Computed values

We ran scalar-relativistic r²SCAN on an isolated neutral Ge–Hg atom pair (lowest-energy electronic state found) and found that its HOMO level at 1.4 Å separation is -5.42 eV, its HOMO level at 1.5 Å separation is -5.29 eV, its HOMO level at 1.6 Å separation is -5.18 eV, its HOMO level at 1.8 Å separation is -5.01 eV, its HOMO level at 2 Å separation is -4.86 eV and its HOMO level at 2.2 Å separation is -4.73 eV.
We ran r²SCAN ΔSCF on r²SCAN+rVV10 geometries on a Ta atom (bonded to 5 N, and to 2 Ir of the surface) of intact adsorbed Ta(NMe2)5 on adsorbate-free Ir(111) (adsorbed at an areal density of 0.98/nm²) (remark: not checked against measurements; partly dissociated, with a bond stretched by over 18%; less sure for a transition metal in a compound) and found that its core-level Ta 4f7/2 binding-energy shift (relative to Ta bonded to 5 N in gaseous Ta(NMe2)5, after adding the adsorbate-free surface's work function) is 0.59 eV, its initial-state part of the Ta 4f7/2 shift (relative to Ta bonded to 5 N in gaseous Ta(NMe2)5, after adding the adsorbate-free surface's work function) is 2.95 eV and its final-state (screening) part of the Ta 4f7/2 shift (relative to Ta bonded to 5 N in gaseous Ta(NMe2)5, after adding the adsorbate-free surface's work function) is -2.36 eV.
When Al/Co-terminated CoAl(110) with adsorbed OH is calculated with rev-vdW-DF2, the adsorbate net charge from Bader charge analysis is -0.75 e, the Δφ on adsorption at 0.91 nm² per adsorbate is -0.51 eV and the highest harmonic wavenumber of the adsorbate is 3675 cm⁻¹.
When Ga(OH)$_2$(H$_2$O)–PH$_2$ + H$_3$O⁺(aq) (Ga–P acid hydrolysis, GaP cluster model) (hydrolysis in 1 M etchant with 4 extra explicit solvent waters) is calculated with r²SCAN-D4/SMD//B3LYP-D4 (remark: this method missed its lab check; the change with temperature is unreliable; the metal has fewer neighbors than in many solids, so may react far more easily than its film; the metal may hold too few waters; ωB97M-V's barriers on metals are below measured ones), the log₁₀(k$_{TST}$/s⁻¹) per bond (80 °C, [etchant] = 1 M) is 4.8 and the log₁₀(k$_{TST}$/s⁻¹) per bond (160 °C, [etchant] = 1 M) is 6.2.
We ran HSE06 on r²SCAN geometries on an O atom (bonded to 2 In, 1 Ga and 1 Zn; to 3 In and 1 Zn without the defect; 3.08 Å from the defect) at interstitial H (charge -1; as a hydroxyl; nearest metals Zn at 2.4 Å, Ga at 2.7 Å, In at 2.8 Å, In at 2.9 Å and Zn at 3.3 Å) in amorphous InGaZnO4 (remark: such values missed their lab check; a learned potential made the glass; metals trap two of the electrons, and in HSE06 such forms are almost never as stable as charge +1; includes a lasting rearrangement of the glass) and found that its nuclear quadrupole coupling constant C_Q of ¹⁷O is 4.71 MHz.
When gaseous InBr3(NCMe)⁻ (doublet, in loosely held pieces, anion of: (acetonitrile)tribromoindium) is calculated with ωB97X-D3(BJ), the q$_{Hirshfeld}$(In) is 0.22 e, the charge on each bromine atom by Hirshfeld partitioning is -0.37 e, the Hirshfeld ρ$_s$(In) is 0.65 and the Hirshfeld spin population on each Br atom is 0.12.
When diffusion of interstitial Ta in cobalt disilicide (CoSi$_2$) (#225) is calculated with r²SCAN, the net Bader charge of the Ta atom in the transition state is 0.88 e, the μ(Ta) at the transition state is 0.0 μ_B, the transition-state relaxation volume is 16.7 Å3, the minimum Ta-Si distance at the transition state is 2.39 Å and the minimum Ta-Co distance at the transition state is 2.82 Å.
When a Ga substitutional (Ga$_{\mathrm{Ge}}$) in germanium-I (-1 charge state, 1 × 10²⁰ defects per cm³, excluding phonon scattering by free carriers) is calculated with PBEsol (partly with r²SCAN force constants) + T-matrix and Boltzmann transport (remark: the same calculation in r2SCAN missed its lab check on dopants that give free carriers; the host's gap nearly or wholly closes in this functional), the average phonon-defect scattering rate at 0.5 THz due to the mass difference only is 2.3e-05 ns⁻¹, the average phonon-defect scattering rate at 1 THz due to the mass difference only is 0.00043 ns⁻¹, the average phonon-defect scattering rate at 1.5 THz due to the mass difference only is 0.0039 ns⁻¹, the average phonon-defect scattering rate at 2 THz due to the mass difference only is 0.032 ns⁻¹, the average phonon-defect scattering rate at 3 THz due to the mass difference only is 0.059 ns⁻¹ and the average phonon-defect scattering rate at 4 THz due to the mass difference only is 0.014 ns⁻¹.
We ran DD-RSH-CAM on a N-on-O substitution (N$_{\mathrm{O}}$) in alpha-quartz silica (remark: the host's gap may be too wide; this method missed its lab check) and found that its (0/+) charge transition level above the VBM is 3.51 eV, its (0/+) charge transition level below the CBM is 7.41 eV, its (−/0) charge transition level above the VBM is 6.03 eV and its (−/0) charge transition level below the CBM is 4.89 eV.
When an isolated neutral Cd–Sb atom pair (pair energy minus the sum of the isolated-atom energies, lowest state found) is calculated with scalar-relativistic PBE0 (remark: not checked against measurements), the V(r = 0.8 Å) is 688.9 eV, the V(r = 0.9 Å) is 438.8 eV, the V(r = 1 Å) is 283.1 eV, the V(r = 1.1 Å) is 182.1 eV, the V(r = 1.2 Å) is 117.2 eV and the V(r = 1.3 Å) is 75.86 eV.
We ran r²SCAN on an O atom (bonded to 1 In and 3 Zn; 3.41 Å from the defect) at interstitial H (charge +1; as a hydroxyl; nearest metals Zn at 2.3 Å, In at 2.6 Å, In at 2.8 Å, In at 2.9 Å and Zn at 3.2 Å) in indium zinc oxide (amorphous, 1 In per 2 Zn) (remark: not checked against measurements; a learned potential made the glass; without the cell's charged background, about 0.2 eV higher per unit of positive charge; with the core hole its sign may differ) and found that its O 1s XPS binding energy shift (initial-state approximation) referenced to the mean of all O sites in the defect-free film is 0.45 eV and its initial-state ΔBE(O 1s) vs. the same atom without the defect is 0.03 eV.
When the F–vacancy complex in tungsten (W) (#223) (the lowest of the inequivalent W sites, vacancies in equilibrium, under 1 bar of F2, if no compound forms) is calculated with RPBE on rescaled r²SCAN geometries (remark: not checked against measurements), the log10 of the fluorine solubility (atoms per host atom) at 100 °C is -40.4, the log10 of the fluorine solubility (atoms per host atom) at 400 °C is -24.0 and the log10 of the fluorine solubility (atoms per host atom) at 800 °C is -16.3.
We ran rev-vdW-DF2//r²SCAN+rVV10 on the reaction Hf(NMe2)4 → Hf(NMe2)3* + NMe2* (Hf(NMe2)4 = tetrakis(dimethylamido)hafnium) on bare WC(0001), ending in W (slab cell with a surface area of 0.88 nm²) (remark: r2SCAN+rVV10 missed its lab check on barriers; crowded by its periodic images) and found that its activation energy E$_a$ referenced to the adsorbed state is 0.97 eV and its E$_{TS}$ relative to the separated reactants is -2.62 eV.
We ran transition-state theory on HSE06-D3(BJ)//r²SCAN+rVV10 with a ωB97M-V cluster correction on the etch step (*Si)2(*SiCl)Si• + IF5(g) → (*Si)2(*SiCl)SiF + IF4(g) (the dangling bond taking F from IF5) on silicon (100)-(2×1) with a single chlorine on each dimer atom (A = 1.18 nm² per surface cell) (remark: r2SCAN+rVV10 missed its lab check on barriers; semilocal DFT tends to lower or remove radicals' barriers) and found that its log10 of the rate per vacant site in s⁻¹ for barrier crossing from the gas phase, 1 Torr and 25 °C is 0.0, its log10 of the rate per vacant site in s⁻¹ for barrier crossing from the gas phase, 1 Torr and 250 °C is 1.0, its log10 of the rate per vacant site in s⁻¹ for barrier crossing from the gas phase, 1 Torr and 600 °C is 1.7, its log10 k$_{ads}$→TS (s⁻¹) at 25 °C, adsorbed state as reactant is 7.5, its log10 k$_{ads}$→TS (s⁻¹) at 250 °C, adsorbed state as reactant is 10.0 and its log10 k$_{ads}$→TS (s⁻¹) at 600 °C, adsorbed state as reactant is 11.3.
When a N-on-O substitution next to a Si-on-Hf substitution (N$_{\mathrm{O}}$–Si$_{\mathrm{Hf}}$) in polar orthorhombic hafnium oxide (#29) (most stable geometry for each charge state) is calculated with HSE06 (remark: not checked against measurements), the ΔE$_f$ (q = +1, E$_F$ = E$_{VBM}$) at a hydrostatic volume change ΔV/V$_0$ = -1.5% is 38 meV, the ΔE$_f$ (q = +1, E$_F$ = E$_{VBM}$) at a hydrostatic volume change ΔV/V$_0$ = +1.5% is -58 meV, the formation energy at -2% (001) biaxial strain relative to the unstrained crystal, charge state +1, Fermi level at the valence band maximum is -64 meV, the formation energy change ΔE$_{form}$ at the VBM for defect charge +1 (uniaxial stress ∥ [100], -1% strain) is 17 meV and the formation energy change ΔE$_{form}$ at the VBM for defect charge +1 (uniaxial stress ∥ [100], +1% strain) is -30 meV.
We ran r²SCAN+rVV10//rev-vdW-DF2 on splitting of chemisorbed Al(C$_2$H$_5$)$_2$Cl into adsorbed Al(C$_2$H$_5$)$_2$ and a chlorine adatom on Al-terminated RuAl(100) (remark: the same calculation in rev-vdW-DF2 missed its lab check; the saddle has no imaginary mode on a rigid slab; the top lies below the separated reactants or products) and found that its barrier height from the adsorbed reactant to the transition state is 0.65 eV and its E$_{TS}$ − E(gas-phase reactant) is -1.47 eV.
We ran PBEsol on r²SCAN geometries on Mo on W's site in amorphous W2N (mean over sites) (remark: not checked against measurements; a learned potential made the glass; sites were chosen for an easy hop of the host's atom) and found that its defect-pair binding energy with a neighbouring V_W (positive: attractive, negative: repulsive) is 0.02 eV, its hopping barrier to a neighbouring vacant W site is 1.41 eV and its excess activation energy of vacancy-mediated hopping over W's own (hop barrier difference less vacancy binding) is -0.20 eV.
When the reaction O-H* + RuCpEt(CO)2 → O-Ru(C5H5)(CO)2* + C2H6 (RuCpEt(CO)2 = dicarbonyl(cyclopentadienyl)(ethyl)ruthenium) on β-Si3N4(0001) with 6.0 OH and 6.0 NH per nm² (1.50 nm² cell, gas at 10 Pa) is calculated with transition-state theory on rev-vdW-DF2//r²SCAN+rVV10 (remark: not checked against measurements; the slab has a lower form), the Arrhenius activation energy for desorption of the gaseous product at 250 °C is 0.14 eV and the log10 k$_{des}$ (k$_{des}$ in s⁻¹) for the gaseous product at 250 °C is 12.7.
We ran rev-vdW-DF2 with spin-orbit coupling on one layer of MoS$_2$ placed on one layer of In$_2$Se$_3$ in its polar α phase (√7×√7 on 2×2 cells, rotated by 19°, the polar layer strained to fit, as the polar layer's dipole switches from away from MoS2 to toward it) (remark: not checked against measurements) and found that its change in the conduction band discontinuity ΔE$_c$ (MoS$_2$ minus polar layer) is -0.963 eV and its change in the interlayer electrostatic potential offset (mean over MoS$_2$ atoms minus mean over polar-layer atoms) is 0.967 V.
When an isolated pair of neutral Lu and Hf atoms (lowest electronic state found, the interaction energy over the bare nuclei's repulsion) is calculated with scalar-relativistic r²SCAN (remark: not checked against measurements; lacks spin-orbit coupling, which matters here), the ratio of the interatomic potential to the unscreened nuclear Coulomb repulsion at 1.1 Å is 0.00229, the ratio of the interatomic potential to the unscreened nuclear Coulomb repulsion at 1.2 Å is 0.00155, the ratio of the interatomic potential to the unscreened nuclear Coulomb repulsion at 1.3 Å is 0.00106, the ratio of the interatomic potential to the unscreened nuclear Coulomb repulsion at 1.4 Å is 0.000720, the ratio of the interatomic potential to the unscreened nuclear Coulomb repulsion at 1.5 Å is 0.000487 and the ratio of the interatomic potential to the unscreened nuclear Coulomb repulsion at 1.6 Å is 0.000324.
We ran RPBE ΔSCF on r²SCAN+rVV10 geometries on a Ru atom (in C8H10O2Ru; bonded to 6 C, and to Rh of the surface) of the adsorbed product of the step Ru(dmbd)(CO)3 → Ru(dmbd)(CO)2* + CO* (dmbd = 2,3-dimethylbutadiene) on bare Rh(111) (coverage 1.01 per nm²) (remark: not checked against measurements; the product may have lower forms; less sure for a transition metal in a compound) and found that its core-level Ru 3d5/2 binding-energy shift (relative to Ru bonded to 7 C in gaseous Ru(dmbd)(CO)3, after adding the adsorbate-free surface's work function) is -2.14 eV.
When a single Ru adatom at a B step (with a triangular microfacet) of Ru(0001), with W in every third edge site is calculated with transition-state theory on PBEsol (remark: the same calculation in r2SCAN+rVV10 missed its lab check on barriers; the added element's arrangement is assumed), the hop frequency per pathway for crossing the descending step at 25 °C is 0.14 s⁻¹, the hop frequency per pathway for crossing the descending step at 100 °C is 66 s⁻¹, the hop frequency per pathway for crossing the descending step at 250 °C is 74000 s⁻¹ and the hop frequency per pathway for crossing the descending step at 400 °C is 3.6e+06 s⁻¹.
When a Ta-on-Al substitution (Ta$_{\mathrm{Al}}$) in B3 aluminum antimonide is calculated with DD-RSH-CAM (remark: spin-orbit coupling matters here, and is left out; less sure for a partly filled d or f shell; a charge may not be stable), the (−/0) charge transition level above the VBM is 1.53 eV, the (−/0) charge transition level below the CBM is 0.26 eV, the (2−/−) charge transition level above the VBM is 1.71 eV and the (2−/−) charge transition level below the CBM is 0.08 eV.
When an extra O atom in amorphous Ta4N (in one cell, at the most stable site, with nearby atoms Ta 2.10, Ta 2.11, Ta 2.15, Ta 2.25, Ta 2.60 Å away) is calculated with r²SCAN (remark: a learned potential made the glass), the oxygen vibrational wavenumber in the fixed host (lowest of three modes) is 353 cm⁻¹, the intermediate of the three vibrational eigenfrequencies of the O atom in a static host is 385 cm⁻¹ and the highest of the three O vibrational frequencies with host atoms fixed is 536 cm⁻¹.
When gaseous [CuH]2 (name: copper monohydride dimer) is calculated with ωB97M-V//ωB97X-D3(BJ), the energy change on relaxation and rearrangement of the cation after vertical ionization is -0.45 eV and the ΔE for anion relaxation from the neutral equilibrium structure is -0.06 eV.
When ZrO$_2$ with the monoclinic P21/c structure and 6.25% cationic substitution by Ge (in-plane lattice fixed to the polar phase's (111) plane at -2% biaxial strain, most stable orientation of this phase, one Zr$_{30}$Ge$_2$O$_{64}$ special quasirandom structure) is calculated with PBEsol (remark: not checked against measurements; the monoclinic phase is strongly distorted), the ε$_r$^S (static, mean) is 22.6, the ε$_r$,⊥ (static, clamped), long axis ~55° and twofold axis ~55° to the film's normal, normal within its acute angle is 21.0, the average high-frequency dielectric constant ε$_∞$ is 5.26, the lowest eigenvalue of the clamped static dielectric tensor is 17.1, the intermediate principal static κ at fixed strain is 22.3 and the greatest principal value of the static relative permittivity tensor at zero strain change is 28.2.
We ran HSE06 on a Fe-on-Ti substitution (Fe$_{\mathrm{Ti}}$) in rutile (titanium dioxide) (charge 0, spin 2, about D2h symmetry) and found that its spin population summed over all Fe atoms is 3.60 electrons, its spin population summed over all O atoms is 0.31 electrons and its spin population summed over all Ti atoms is 0.09 electrons.
When an O-on-P substitution (O$_{\mathrm{P}}$) in zincblende aluminum phosphide (defect charge -1, O in a relaxed off-site position, scattering by free carriers excluded) is calculated with PBEsol (partly with r²SCAN force constants) + T-matrix and Boltzmann transport (remark: the same calculation in r2SCAN missed its lab check on dopants that give free carriers; the defect's scattering is probably a little low), the κ$_L$ at room temperature with 1 × 10¹⁷ defects/cm³ is 82.5 W/(m·K), the lattice thermal conductivity κ$_L$ (300 K, 1e18 defects/cm³) is 81.5 W/(m·K), the κ$_{ph}$ (T = 300 K, n$_{def}$ = 1 × 10¹⁹ cm⁻³) is 72.7 W/(m·K), the lattice thermal conductivity at room temperature for a defect concentration of 1 × 10²⁰ cm⁻³ is 42.1 W/(m·K) and the κ$_{ph}$ (T = 300 K, n$_{def}$ = 1 × 10²¹ cm⁻³) is 16.2 W/(m·K).
We ran PBE0-D3(BJ)//ωB97X-D3(BJ) on the gas-phase dissociative ionization e⁻ + GaMe2(NC4H8) → GaMe(NC4H8)⁺ + CH3 + 2 e⁻ (ligand: pyrrolidino) (remark: not checked against measurements) and found that its 0 K thermochemical limit for the reaction is 9.13 eV.
When the step in which adsorbed CHC(C)O and adsorbed O react to give adsorbed CC(C)O and adsorbed OH on Mo(111) is calculated with optB88-vdW//rev-vdW-DF2 (remark: the same calculation in rev-vdW-DF2 missed its lab check), the barrier height from the separately adsorbed reactants is 1.85 eV.
When subsurface Cl_i in CuAl$_2$(001) (θ phase, Al termination) (areal chlorine concentration 1.4 nm⁻², lowest-energy configuration with the atom in the first 2.15 Å below the surface) is calculated with rev-vdW-DF2, the ν$_{min}$(Cl) (lowest of 3 modes, fixed host) is 123 cm⁻¹, the Cl vib. freq. (fixed host, 2nd highest of 3 modes) is 169 cm⁻¹ and the highest of the three vibrational frequencies of Cl (host atoms fixed) is 288 cm⁻¹.
When BaAu (Pnma) (r2SCAN structure, axes b < c < a) is calculated with r²SCAN + SOC, the average Fermi velocity is 3.78 ×10⁵ m/s.